First-principles data

r2SCAN molecular dynamics gives one impact of a neutral 15 eV Ar atom on chlorinated monoclinic HfO2(-111), with 2.3 terminal Cl and 6.9 bridging Cl per nm² (incident along the normal, aimed at a point 0.1 Å from the highest atom, which is Cl, on a line that passes 0.07 Å from Cl 2.1 Å above the top and 0.70 Å from Hf 0.2 Å below the top, slab at 0 K) (remark: not checked against measurements; one trajectory, not a mean) an angle of reflection θ<sub>r</sub> of Ar relative to the normal of 37 ° and an angle between the incident and final velocities of the scattered Ar of 143 °.
DFT-r2SCAN gives an O atom (bonded to 2 Ga and 1 Zn; 3.09 Å from the defect) at an O vacancy (charge +2; the missing O was bonded to 1 In and 2 Ga; nearest metals In at 1.9 Å, Ga at 2.2 Å, Ga at 2.7 Å, Ga at 3.4 Å and Ga at 3.5 Å) in amorphous In-Ga-Zn oxide (In:Ga:Zn = 3:2:1) (remark: such values missed their lab check; a learned potential made the glass; includes a lasting rearrangement of the glass) a ¹⁷O quadrupole coupling constant (C_Q) of 5.06 MHz and an electric field gradient asymmetry parameter of 0.43.
DFT-r2SCAN gives a Ga atom (bonded to 4 O; 3.07 Å from the defect) at an O vacancy (charge +2; the missing O was bonded to 1 In and 2 Zn; nearest metals Zn at 2.0 Å, Zn at 2.4 Å, In at 2.7 Å, Ga at 3.1 Å and Ga at 3.5 Å) in a-In–Ga–Zn–O with cation ratio In:Ga:Zn = 1:1:2 (remark: not checked against measurements; a learned potential made the glass; without the cell's charged background, about 0.2 eV higher per unit of positive charge; with the core hole its sign may differ) a Ga 1s BE shift (initial state only) vs. mean Ga BE of the defect-free film of 0.27 eV and an initial-state chemical shift of the Ga 1s XPS binding energy from the same atom's defect-free value of 0.27 eV.
PBE0-D3(BJ) on r2SCAN+rVV10 geometries predicts that one NO molecule in normal-density amorphous SiO<sub>2</sub> generated by bond switching (remark: not checked against measurements; the glass is a bond-switching model; the search can miss sites where the gas takes an electron or reacts; in some cells one of the path's saddles is unconfirmed, so the barrier may be too low) has a 5-cell median of the bottleneck energy on the easiest permeation path through the glass, relative to the permeant in vacuum of 0.57 eV and a median percolation barrier for diffusion through 5 glass cells, each measured from its deepest site of 0.82 eV.
r2SCAN on r2SCAN+rVV10 geometries gives 2H-MoS2 (P63/mmc) with Re on 2% of the Mo sites (3.7×10²⁰ cm⁻³) (bulk layered crystal, periodic array of neutral dopants, at the undoped r2SCAN+rVV10 lattice) (remark: not checked against measurements) a (E<sub>F</sub> − E<sub>CBM</sub>)_SOC − (E<sub>F</sub> − E<sub>CBM</sub>)_noSOC for the rigid-band pristine host with the same number of electrons of 0.000 eV.
DD-PBE0 on HSE06 geometries predicts that N<sub>O</sub>–N<sub>O</sub> in InGaZnO<sub>4</sub> (IGZO) (space group P2/m) (Ga and Zn ordered in rows, charge +1, spin 1/2, on the O site with 2 Ga and 2 Zn at a mean 1.99 Å and the O site with 2 Ga and 2 Zn at a mean 1.99 Å, about C2h symmetry, nucleus: Ga with 5 O at 1.88 to 2.16 Å, 3.55 Å from the atom with the most spin, mean of 4 alike) has a ∫(ρ↑ − ρ↓) dV over the atom's Voronoi cell of 0.000 electrons.
DFT-HSE06 gives Mo on Ti's site in rutile TiO2 (space group P42/mnm) (charge 0, spin 1, about C2h symmetry, nucleus: O with 3 Ti at 1.94 to 1.97 Å, 5.44 Å from the atom with the most spin, mean of 2 alike) an oxygen-17 hyperfine interaction tensor eigenvalue closest to zero of -0.92 MHz, an oxygen-17 hyperfine interaction tensor eigenvalue with the middle absolute value of -1.01 MHz, a ¹⁷O HFC principal value A<sub>ii</sub> (greatest in magnitude) of -1.04 MHz and a core spin-polarisation contribution to A<sub>iso</sub>(¹⁷O) of -0.10 MHz.
LC-ωPBE-D3(BJ)/SMD//B3LYP-D4 predicts that aqueous Si-N bond scission in Si(NH<sub>2</sub>)<sub>2</sub>F-NHSiH<sub>3</sub> (a cluster representing silicon nitride) by H<sub>3</sub>PO<sub>4</sub> in the presence of H<sub>3</sub>O⁺ (with 3 extra water molecules treated explicitly, 1 mol L⁻¹ preassembled etchant, via an associative pathway) (remark: this method missed its lab check; in ωB97M-V/SMD it lies below a neighboring minimum, so is no barrier from that side) has a free energy of the Si–O bond-forming transition state TS1 relative to the isolated reactants at 25 °C of -8.2 kJ/mol.
DFT-HSE06 gives P on O's site in rutile SnO2 (space group P42/mnm) (net spin 1 μB at charge +4 and 0 μB at charge +3) (remark: it has rearranged away from the named sites; one charge is never the lowest (negative U); the same atoms are lower as another defect; an unsure charge correction; such values missed their lab check) a Franck–Condon shift d<sub>FC</sub> in charge state +4, from the geometry of charge state +3 of 0.55 eV, a mean number of phonons emitted (Huang–Rhys factor) on relaxing in charge state +4 from the charge +3 geometry of 13, an effective phonon energy ħΩ in charge state +4, along the +4/+3 configuration coordinate of 29 meV, an effective phonon energy ħΩ in charge state +3, along the +4/+3 configuration coordinate of 23 meV and an emission bandwidth at 0 K for hole capture by a center of charge +3 of 0.44 eV.
DD-PBE0 on HSE06 geometries predicts that H<sub>i</sub>–Y<sub>Zr</sub> in ordered Hf<sub>0.5</sub>Zr<sub>0.5</sub>O<sub>2</sub> (space group Pc) (polar orthorhombic phase, Hf and Zr in alternate (001) planes, charge +1, spin 1/2, about C1 symmetry, nucleus: Y with 8 O at 2.14 to 3.02 Å and 1 H at 2.74 Å, part of the defect, 2.4 Å from the atom with the most spin) (remark: a lower, rearranged state exists) has a ∫(ρ↑ − ρ↓) dV over the atom's Voronoi cell of -0.001 electrons.
DFT-PBEsol gives Zn at the Rh(111)/TaN(0001) coincidence interface with Ta-terminated WC-type TaN (1.00 nm² of interface per solute atom, surface cell ratio 16:13, relative rotation 13.9°, residual TaN strain 1.5% / 1.5%) (remark: the same calculation in r2SCAN missed its lab check; an idealized interface, with no sites tried inside the TaN; the conductor would break within itself first) a free-surface minus interface segregation energy per solute atom (Rice-Wang, negative = embrittling), with the solute on the TaN fracture surface of 0.07 eV.
DFT-HSE06 gives Mn on Zr's site in monoclinic ZrO2 (space group P21/c) (charge -2, spin 5/2, about C1 symmetry, nucleus: Zr with 7 O at 1.97 to 2.33 Å, 3.85 Å from the atom with the most spin) a ∫(ρ↑ − ρ↓) dV over the atom's Voronoi cell of 0.011 electrons, a spin-up minus spin-down s occupation in the atom's PAW sphere of 0.002 electrons and a d-projected spin magnetization within the atom's PAW sphere of 0.008 electrons.